First-principles data

K3V5O14 (space group P31m) by r²SCAN, static, by perturbation theory → powder's static d 12.22 pm/V, largest static d for like polarisations 16.74 pm/V
chalcopyrite AlLiTe2 by r²SCAN, static, by perturbation theory → powder's static d 15.60 pm/V, static d for like polarisations in the best direction 21.32 pm/V
MgBeSiO4 (space group I-4) by r²SCAN, static, by perturbation theory → powder's static d 0.06 pm/V, largest static d for like polarisations 0.09 pm/V
AlLiO6Te2 (space group No. 156) by PBEsol, static, by perturbation theory → powder's static d 6.11 pm/V, largest static d for like polarisations 7.39 pm/V
Bi3Br2NaO4 (space group No. 38) by r²SCAN, static, by perturbation theory → powder's static d 2.51 pm/V, static d for like polarisations in the best direction 3.56 pm/V
Li2O6TeW (space group No. 146) by r²SCAN, static, by perturbation theory → powder's static d 8.44 pm/V, static d for like polarisations in the best direction 12.89 pm/V
Cs2LiNbO4 (space group Cmc21) by r²SCAN, static, by perturbation theory → powder's static d 1.55 pm/V, static d for like polarisations in the best direction 2.44 pm/V
KBiTi2O6 (space group R3) by r²SCAN, static, by perturbation theory → powder's static d 16.46 pm/V, static d for like polarisations in the best direction 26.00 pm/V
InOOH-type HO2Sc by r²SCAN, static, by perturbation theory → powder's static d 3.26 pm/V, static d for like polarisations in the best direction 5.14 pm/V
CsAlTiO4 (space group Pna21) by r²SCAN, static, by perturbation theory → powder's static d 1.07 pm/V, static d for like polarisations in the best direction 1.61 pm/V
BCdLiSe3 (space group No. 9) by r²SCAN, static, by perturbation theory → powder's static d 18.39 pm/V, largest static d for like polarisations 27.41 pm/V
BaGaH5 (space group No. 155) by r²SCAN, static, by perturbation theory → powder's static d 0.63 pm/V, static d for like polarisations in the best direction 0.92 pm/V
Li10O15Si3Ti2 (space group No. 36) by r²SCAN, static, by perturbation theory → powder's static d 1.39 pm/V, static d for like polarisations in the best direction 3.39 pm/V
Li5Sr4Ta7O24 (space group R3) by r²SCAN, static, by perturbation theory → powder's static d 3.55 pm/V, static d for like polarisations in the best direction 5.68 pm/V
AuI4NaO12 (space group No. 1) by r²SCAN, static, by perturbation theory → powder's static d 8.10 pm/V, static d for like polarisations in the best direction 16.00 pm/V
AlPS2Zn2 (space group No. 160) by PBE, static, by perturbation theory → powder's static d 11.50 pm/V, largest static d for like polarisations 22.51 pm/V
Hg2SiF6 (space group R3m) by r²SCAN, static, by perturbation theory → powder's static d 4.99 pm/V, static d for like polarisations in the best direction 11.87 pm/V
Nb2O6Sn (space group No. 160) by r²SCAN, static, by perturbation theory → powder's static d 18.99 pm/V, largest static d for like polarisations 24.79 pm/V
BiF2HO (space group No. 9) by r²SCAN, static, by perturbation theory → powder's static d 1.98 pm/V, largest static d for like polarisations 3.12 pm/V
H2KNbO4 (space group No. 40) by r²SCAN, static, by perturbation theory → powder's static d 5.89 pm/V, static d for like polarisations in the best direction 12.70 pm/V
BeSnF4 (space group C2) by r²SCAN, static, by perturbation theory → powder's static d 0.61 pm/V, static d for like polarisations in the best direction 1.02 pm/V
LiO4VZn (space group No. 7) by r²SCAN, static, by perturbation theory → powder's static d 3.26 pm/V, static d for like polarisations in the best direction 5.26 pm/V
FO2V (space group No. 9) by r²SCAN, static, by perturbation theory → powder's static d 25.74 pm/V, static d for like polarisations in the best direction 39.81 pm/V
Si2ON2 (space group Cmc21) by r²SCAN, static, by perturbation theory → powder's static d 0.69 pm/V, static d for like polarisations in the best direction 0.97 pm/V